Simulation summary

1. monoclinic MoO$_{3}$ in P2$_{1}$, No. 4, temperature: 300: Boltzmann equation in r2SCAN+U mean lattice thermal conductivity in r2SCAN+U at 300 K 3.59 W/(m K), lattice thermal conductivity in its worst direction at 300 K by the Boltzmann equation in r2SCAN+U 3.11 W/(m K), ratio of the best direction's lattice thermal conductivity to the worst's at 300 K by the Boltzmann equation in r2SCAN+U 1.40, mean width of the phonons, as a share of their frequency, at 300 K by the Boltzmann equation in r2SCAN+U 1.92 %, share of the lattice thermal conductivity that is tunnelling between modes at 300 K by the Boltzmann equation in r2SCAN+U 13.43 %
2. NiW2O6 in P42/mnm, temperature: 300: Boltzmann equation in r2SCAN+U (remark: without scattering by spins) mean lattice thermal conductivity in r2SCAN+U at 300 K 10.7 W/(m K), lattice thermal conductivity in its worst direction at 300 K by the Boltzmann equation in r2SCAN+U 8.65 W/(m K), ratio of the best direction's lattice thermal conductivity to the worst's at 300 K by the Boltzmann equation in r2SCAN+U 1.35
3. hexagonal Cu$_{3}$Co$_{4}$AuO$_{8}$ in P-6m2, No. 187, temperature: 300: Boltzmann equation in r2SCAN+U mean lattice thermal conductivity in r2SCAN+U at 300 K 73.1 W/(m K), lattice thermal conductivity in its worst direction at 300 K by the Boltzmann equation in r2SCAN+U 41.40 W/(m K), ratio of the best direction's lattice thermal conductivity to the worst's at 300 K by the Boltzmann equation in r2SCAN+U 2.15, mean width of the phonons, as a share of their frequency, at 300 K by the Boltzmann equation in r2SCAN+U 1.14 %, share of the lattice thermal conductivity that is tunnelling between modes at 300 K by the Boltzmann equation in r2SCAN+U 0.29 %
4. rhombohedral La$_{7}$ScMo$_{6}$O$_{30}$ in R-3, No. 148, temperature: 300: Boltzmann equation in r2SCAN+U mean lattice thermal conductivity in r2SCAN+U at 300 K 1.87 W/(m K), lattice thermal conductivity in its worst direction at 300 K by the Boltzmann equation in r2SCAN+U 1.68 W/(m K), ratio of the best direction's lattice thermal conductivity to the worst's at 300 K by the Boltzmann equation in r2SCAN+U 1.33, mean width of the phonons, as a share of their frequency, in r2SCAN+U at 300 K 3.0 %, share of the lattice thermal conductivity that is tunnelling between modes at 300 K by the Boltzmann equation in r2SCAN+U 28.12 %
5. rhombohedral NiRu(BO$_{3}$)$_{2}$ in R-3, No. 148, temperature: 300: Boltzmann equation in r2SCAN+U (remark: without scattering by spins) mean lattice thermal conductivity in r2SCAN+U at 300 K 18.1 W/(m K), lattice thermal conductivity in its worst direction at 300 K by the Boltzmann equation in r2SCAN+U 14.61 W/(m K), ratio of the best direction's lattice thermal conductivity to the worst's at 300 K by the Boltzmann equation in r2SCAN+U 1.36
6. ilmenite-type CuVO$_{3}$ in R-3, No. 148, temperature: 300: Boltzmann equation in r2SCAN+U mean lattice thermal conductivity in r2SCAN+U at 300 K 3.72 W/(m K), lattice thermal conductivity in its worst direction at 300 K by the Boltzmann equation in r2SCAN+U 2.36 W/(m K), ratio of the best direction's lattice thermal conductivity to the worst's at 300 K by the Boltzmann equation in r2SCAN+U 1.87, mean width of the phonons, as a share of their frequency, at 300 K by the Boltzmann equation in r2SCAN+U 4.60 %, share of the lattice thermal conductivity that is tunnelling between modes at 300 K by the Boltzmann equation in r2SCAN+U 14.00 %
7. rhombohedral AlCr(BO$_{3}$)$_{2}$ in R-3, No. 148, temperature: 300: Boltzmann equation in r2SCAN+U (remark: without scattering by spins) mean lattice thermal conductivity in r2SCAN+U at 300 K 41.1 W/(m K), lattice thermal conductivity in its worst direction at 300 K by the Boltzmann equation in r2SCAN+U 37.09 W/(m K), ratio of the best direction's lattice thermal conductivity to the worst's at 300 K by the Boltzmann equation in r2SCAN+U 1.16
8. monoclinic Cr$_{2}$TiV$_{2}$O$_{10}$ in P2$_{1}$/c, No. 14, temperature: 300: Boltzmann equation in r2SCAN+U (remark: without scattering by spins) mean lattice thermal conductivity in r2SCAN+U at 300 K 12.4 W/(m K), lattice thermal conductivity in its worst direction at 300 K by the Boltzmann equation in r2SCAN+U 8.39 W/(m K), ratio of the best direction's lattice thermal conductivity to the worst's at 300 K by the Boltzmann equation in r2SCAN+U 1.77
9. Mg17CoO18 in P-3m1, temperature: 300: Boltzmann equation in r2SCAN+U (remark: without scattering by spins) mean lattice thermal conductivity in r2SCAN+U at 300 K 28.7 W/(m K)
10. SmVO4 in P21/c, temperature: 300: Boltzmann equation in r2SCAN+U mean lattice thermal conductivity in r2SCAN+U at 300 K 2.33 W/(m K), lattice thermal conductivity in its worst direction at 300 K by the Boltzmann equation in r2SCAN+U 2.08 W/(m K), ratio of the best direction's lattice thermal conductivity to the worst's at 300 K by the Boltzmann equation in r2SCAN+U 1.23, mean width of the phonons, as a share of their frequency, in r2SCAN+U at 300 K 3.2 %, share of the lattice thermal conductivity that is tunnelling between modes at 300 K by the Boltzmann equation in r2SCAN+U 19.74 %
11. tetragonal AlCrMoO$_{6}$ in P4$_{2}$nm, No. 102, temperature: 300: Boltzmann equation in r2SCAN+U (remark: without scattering by spins) mean lattice thermal conductivity in r2SCAN+U at 300 K 16.7 W/(m K), lattice thermal conductivity in its worst direction at 300 K by the Boltzmann equation in r2SCAN+U 16.60 W/(m K), ratio of the best direction's lattice thermal conductivity to the worst's at 300 K by the Boltzmann equation in r2SCAN+U 1.01
12. monoclinic MgFeV$_{2}$O$_{7}$ in Cc, No. 9, temperature: 300: Boltzmann equation in r2SCAN+U (remark: without scattering by spins) mean lattice thermal conductivity in r2SCAN+U at 300 K 2.27 W/(m K), lattice thermal conductivity in its worst direction at 300 K by the Boltzmann equation in r2SCAN+U 1.82 W/(m K), ratio of the best direction's lattice thermal conductivity to the worst's at 300 K by the Boltzmann equation in r2SCAN+U 1.51
13. monoclinic Sr$_{2}$Pb$_{2}$CePrCu$_{3}$O$_{10}$ in Cm, No. 8: Boltzmann equation in r2SCAN+U (remark: without scattering by spins) mean lattice thermal conductivity in r2SCAN+U at 300 K 2.01 W/(m K)
14. rhombohedral Mg$_{4}$VO$_{5}$ in R-3m, No. 166, temperature: 300: Boltzmann equation in r2SCAN+U (remark: without scattering by spins) mean lattice thermal conductivity in r2SCAN+U at 300 K 26.5 W/(m K), lattice thermal conductivity in its worst direction at 300 K by the Boltzmann equation in r2SCAN+U 17.61 W/(m K), ratio of the best direction's lattice thermal conductivity to the worst's at 300 K by the Boltzmann equation in r2SCAN+U 1.75
15. Mg7NiO8 in R-3m, temperature: 300: Boltzmann equation in r2SCAN+U (remark: without scattering by spins) mean lattice thermal conductivity in r2SCAN+U at 300 K 25.6 W/(m K), lattice thermal conductivity in its worst direction at 300 K by the Boltzmann equation in r2SCAN+U 16.39 W/(m K), ratio of the best direction's lattice thermal conductivity to the worst's at 300 K by the Boltzmann equation in r2SCAN+U 1.84
16. tetragonal Mg$_{3}$VO$_{4}$ in I4/mmm, No. 139, temperature: 300: Boltzmann equation in r2SCAN+U (remark: without scattering by spins) mean lattice thermal conductivity in r2SCAN+U at 300 K 40.4 W/(m K), lattice thermal conductivity in its worst direction at 300 K by the Boltzmann equation in r2SCAN+U 37.69 W/(m K), ratio of the best direction's lattice thermal conductivity to the worst's at 300 K by the Boltzmann equation in r2SCAN+U 1.11
17. orthorhombic CuPdO$_{2}$ in Pmmm, No. 47, temperature: 300: Boltzmann equation in r2SCAN+U (remark: without scattering by electrons or spins) mean lattice thermal conductivity in r2SCAN+U at 300 K 49.6 W/(m K), lattice thermal conductivity in its worst direction at 300 K by the Boltzmann equation in r2SCAN+U 35.78 W/(m K), ratio of the best direction's lattice thermal conductivity to the worst's at 300 K by the Boltzmann equation in r2SCAN+U 1.98
18. triclinic Cu$_{5}$V$_{2}$O$_{8}$ in P-1, No. 2, temperature: 300: Boltzmann equation in r2SCAN+U (remark: without scattering by spins) mean lattice thermal conductivity in r2SCAN+U at 300 K 1.26 W/(m K), lattice thermal conductivity in its worst direction at 300 K by the Boltzmann equation in r2SCAN+U 0.73 W/(m K), ratio of the best direction's lattice thermal conductivity to the worst's at 300 K by the Boltzmann equation in r2SCAN+U 2.50
19. orthorhombic BiMnAuO$_{5}$ in Pbam, No. 55, temperature: 300: Boltzmann equation in r2SCAN+U (remark: without scattering by spins) mean lattice thermal conductivity in r2SCAN+U at 300 K 4.30 W/(m K), lattice thermal conductivity in its worst direction at 300 K by the Boltzmann equation in r2SCAN+U 2.59 W/(m K), ratio of the best direction's lattice thermal conductivity to the worst's at 300 K by the Boltzmann equation in r2SCAN+U 2.09
20. Cs5NiO4 in P21/c, temperature: 300: Boltzmann equation in r2SCAN+U (remark: without scattering by spins) mean lattice thermal conductivity in r2SCAN+U at 300 K 0.32 W/(m K), lattice thermal conductivity in its worst direction at 300 K by the Boltzmann equation in r2SCAN+U 0.27 W/(m K), ratio of the best direction's lattice thermal conductivity to the worst's at 300 K by the Boltzmann equation in r2SCAN+U 1.44
21. orthorhombic BaCu$_{6}$O$_{4}$ in Pnna, No. 52, temperature: 300: Boltzmann equation in r2SCAN+U mean lattice thermal conductivity in r2SCAN+U at 300 K 0.97 W/(m K), lattice thermal conductivity in its worst direction at 300 K by the Boltzmann equation in r2SCAN+U 0.81 W/(m K), ratio of the best direction's lattice thermal conductivity to the worst's at 300 K by the Boltzmann equation in r2SCAN+U 1.33, mean width of the phonons, as a share of their frequency, at 300 K by the Boltzmann equation in r2SCAN+U 3.83 %, share of the lattice thermal conductivity that is tunnelling between modes at 300 K by the Boltzmann equation in r2SCAN+U 37.47 %
22. triclinic BiNiO$_{3}$, temperature: 300: Boltzmann equation in r2SCAN+U (remark: without scattering by spins) mean lattice thermal conductivity in r2SCAN+U at 300 K 3.21 W/(m K), lattice thermal conductivity in its worst direction at 300 K by the Boltzmann equation in r2SCAN+U 2.64 W/(m K), ratio of the best direction's lattice thermal conductivity to the worst's at 300 K by the Boltzmann equation in r2SCAN+U 1.48
23. trigonal PtHfTiO$_{6}$ in P312, No. 149, temperature: 300: Boltzmann equation in r2SCAN+U mean lattice thermal conductivity in r2SCAN+U at 300 K 11.5 W/(m K), lattice thermal conductivity in its worst direction at 300 K by the Boltzmann equation in r2SCAN+U 11.37 W/(m K), ratio of the best direction's lattice thermal conductivity to the worst's at 300 K by the Boltzmann equation in r2SCAN+U 1.05, mean width of the phonons, as a share of their frequency, at 300 K by the Boltzmann equation in r2SCAN+U 1.33 %, share of the lattice thermal conductivity that is tunnelling between modes at 300 K by the Boltzmann equation in r2SCAN+U 2.09 %
24. rhombohedral MgNiO$_{2}$ in R-3m, No. 166, temperature: 300: Boltzmann equation in r2SCAN+U (remark: without scattering by spins) mean lattice thermal conductivity in r2SCAN+U at 300 K 25.2 W/(m K), lattice thermal conductivity in its worst direction at 300 K by the Boltzmann equation in r2SCAN+U 21.84 W/(m K), ratio of the best direction's lattice thermal conductivity to the worst's at 300 K by the Boltzmann equation in r2SCAN+U 1.23